Simulation summary

Sc2Cr3O12 (P-3) / r²SCAN / energy of formation: -1.91 eV/atom
bismuth monobromide (No. 164) / optB86b-vdW / energy of formation: -0.22 eV/atom